Simulation summary

According to PBE, tetragonal CsRuSb (P4/nmm, no. 129) has a ρ of 4.75 g/cc, a ΔE vs. competing phases of 157 meV per atom, a cohesive energy of 3.55 eV/atom and a N(EF) of 0.56 per eV per atom. According to r2SCAN, tetragonal YRh4Si4 (I4/mmm, no. 139) has a ρ of 7.72 g/cc, a ΔE vs. competing phases of 92 meV per atom, a cohesive energy of 5.90 eV/atom and a N(EF) of 0.61 per eV per atom.